| Crystal | Symmetry | System | Method | Remark | Result | expt. |
|---|---|---|---|---|---|---|
| hexagonal Na₂MgZn | P6₃/mmc | - | LDA | - | elastic constant C33 28.73 GPa; elastic constant C44 7.93 GPa | - |
| hexagonal Ta₄NbVN₆ | P6̄ | external pressure of 2.5 GPa | PET-OMAD-S (machine-learned potential) | - | volume 10.8 Å³ per atom | - |
| trigonal W₂Mo₂SSe₇ | P3m1 | - | r²SCAN | doubtful | mean electron effective mass 0.66 electron masses | - |
| tetragonal Sr₂ZrRuO₆ | I4/m | uniaxial strain ∥ [100]: +3.6% | WC | - | density of states within about 0.2 eV of the Fermi level 0.262 states/eV per atom; spin polarisation near the Fermi level -93.75 %; largest spin moment on one atom 1.226 μB | - |
| B2 AuMn | Pm-3m | - | PBEsol | not the ground state; without LO-TO splitting | highest zone-center phonon frequency 178 cm⁻¹ | - |
| MgSn2GeO4 | Cm | - | rev-vdW-DF2 | - | lattice constant a 5.446 Å; lattice constant b 5.428 Å; lattice constant c 9.525 Å; density 4.867 g/cm³; mean distance to the nearest neighbour 2.033 Å; β of the conventional cell 105.1 ° | - |
| rock salt hafnium(IV) carbide | Fm3̄m | - | PW91 | - | volume 12.6 Å³ per atom | - |
| InS | C2/m | +0.5% biaxial strain in the (001) plane | PBE+D3(BJ) | - | calculated band gap 0.65 eV | unstrained InS (orthorhombic, Pnnm): band gap 1.9 eV |
| orthorhombic Mo₂S₃Se | Pmm2 | biaxially strained by +3.6% in the (010) plane | r2SCAN+rVV10 | doubtful: the gap is so narrow that the bands may be inverted | hole mass (harmonic mean over directions) 0.596 m_e | - |
| orthorhombic HfZr₃O₈ | Pmm2 | - | MACE-MPA-0 (machine-learned potential) | - | volume 11.7 Å³ per atom | - |
| In2GaAl2N5 | R3m | - | PET-OMat-S (machine-learned potential) | - | formation energy -0.57 eV per atom | - |
| wurtzite cuprous hydride | - | - | PBE | - | calculated band gap 0.60 eV | - |
| orthorhombic Y₂Ni₂O₅ | Pbam | - | PBE+U | - | lattice constant a 6.135 Å; lattice constant b 8.878 Å; lattice constant c 3.809 Å | - |
| In3PAs2 | Imm2 | - | SevenNet-l3i5 (machine-learned potential) | without LO-TO splitting | highest zone-center phonon frequency 307 cm⁻¹ | - |
| GeBiSbS₄ | - | freestanding sheet, ε_yy = +4%, other strain components zero, y in-plane and ⊥ shortest lattice vector | rev-vdW-DF2 | - | energy relative to the unstrained cell 7.256 meV/atom; uniaxial stress, positive in tension 3.264 N/m | - |
| Ge₂PbC₃ | - | freestanding sheet, strained +1.2% along both in-plane axes | PBEsol | doubtful | work function 4.27 eV | - |